1. Sr-Ni-Rh compound Sr3Ni2Rh7 (R-3m): r²SCAN mean net atomic charge of Sr from Bader analysis 1.31 e, mean net atomic charge of Ni from Bader analysis 0.05 e, mean net atomic charge of Rh from Bader analysis -0.58 e
2. yttrium rhodium iridium boride Y2Rh2Ir3B4 (Fmmm): r²SCAN mean net atomic charge of Y from Bader analysis 1.80 e, mean net atomic charge of Rh from Bader analysis -0.33 e, mean net atomic charge of Ir from Bader analysis -1.00 e, mean net atomic charge of B from Bader analysis 0.01 e
3. C21H14O2S (P21): r2SCAN+rVV10 mean net atomic charge of C from Bader analysis 0.05 e, mean net atomic charge of H from Bader analysis 0.07 e, mean net atomic charge of O from Bader analysis -1.16 e, mean net atomic charge of S from Bader analysis 0.19 e
4. Y2MnSe4 (Fd-3m): r2SCAN+rVV10 mean net atomic charge of Y from Bader analysis 1.97 e, mean net atomic charge of Mn from Bader analysis 1.20 e, mean net atomic charge of Se from Bader analysis -1.28 e
5. Ca3B2N4 (Pnnm): r²SCAN mean net atomic charge of Ca from Bader analysis 1.54 e, mean net atomic charge of B from Bader analysis 2.13 e, mean net atomic charge of N from Bader analysis -2.22 e
6. CaMnTeO6 (P-31c): r2SCAN+U mean net atomic charge of Ca from Bader analysis 1.69 e, mean net atomic charge of Mn from Bader analysis 2.02 e, mean net atomic charge of Te from Bader analysis 3.43 e, mean net atomic charge of O from Bader analysis -1.19 e
7. neptunium nickel silicide NpNiSi3 (I4mm): r²SCAN mean net atomic charge of Np from Bader analysis 1.42 e, mean net atomic charge of Ni from Bader analysis -0.91 e, mean net atomic charge of Si from Bader analysis -0.17 e
8. NpB2C (R-3m): r²SCAN mean net atomic charge of Np from Bader analysis 1.70 e, mean net atomic charge of B from Bader analysis 0.34 e, mean net atomic charge of C from Bader analysis -2.37 e
9. magnesium nickel arsenide Mg2Ni3As (P63/mmc): r²SCAN mean net atomic charge of Mg from Bader analysis 1.60 e, mean net atomic charge of Ni from Bader analysis -0.78 e, mean net atomic charge of As from Bader analysis -0.87 e
10. Sr6Te3SeS2 (C2/m): r2SCAN+rVV10 mean net atomic charge of Sr from Bader analysis 1.50 e, mean net atomic charge of Te from Bader analysis -1.46 e, mean net atomic charge of Se from Bader analysis -1.51 e, mean net atomic charge of S from Bader analysis -1.55 e
11. Ba2VSi2O8 (P4bm): r2SCAN+U mean net atomic charge of Ba from Bader analysis 1.67 e, mean net atomic charge of V from Bader analysis 2.17 e, mean net atomic charge of Si from Bader analysis 3.31 e, mean net atomic charge of O from Bader analysis -1.51 e
12. Mg-Cu-Ag compound Mg5CuAg2 (Pbam): r²SCAN mean net atomic charge of Mg from Bader analysis 1.46 e, mean net atomic charge of Cu from Bader analysis -2.33 e, mean net atomic charge of Ag from Bader analysis -2.48 e